{"formula": "α-Al(111) on a rhombohedral Y6WO12(10-11) substrate", "xc": "r²SCAN+rVV10", "smallest cross-interface atomic separation [Å]": 1.78, "interfacial dipole [eV]": 1.07}
{"formula": "tetragonal ZrS(001) on a triclinic HfZrO4(001) [baddeleyite (001)] substrate", "xc": "r²SCAN+rVV10", "smallest cross-interface atomic separation [Å]": 2.16, "interfacial dipole [eV]": -0.289}
{"formula": "Fd-3m Si(111) on P42/mnm TiO2(110)", "xc": "r²SCAN+rVV10", "smallest cross-interface atomic separation [Å]": 1.69}
{"formula": "hexagonal Nb2AlC(0001) on an olivine-type BeAl2O4(100) substrate", "xc": "r²SCAN+rVV10", "smallest cross-interface atomic separation [Å]": 2.36, "interfacial dipole [eV]": 1.43}
{"formula": "orthorhombic W2C(101) on a trigonal Ge2Sb2Te5(0001) substrate", "xc": "r²SCAN+rVV10", "smallest cross-interface atomic separation [Å]": 2.67, "interfacial dipole [eV]": -0.438}
{"formula": "Fm-3m Al(100) on I-42d AgAlSe2(110)", "xc": "r²SCAN+rVV10", "smallest cross-interface atomic separation [Å]": 2.48, "interfacial dipole [eV]": -0.475}
{"formula": "hexagonal Cr2AlC(0001) on an orthorhombic Ca2Si(011) substrate", "xc": "r²SCAN+rVV10", "smallest cross-interface atomic separation [Å]": 2.41, "interfacial dipole [eV]": 2.24}
{"formula": "I4/mcm Zr2Si(001) on Fm-3m MgO(100)", "xc": "r²SCAN+rVV10", "smallest cross-interface atomic separation [Å]": 2.42, "interfacial dipole [eV]": 2.58}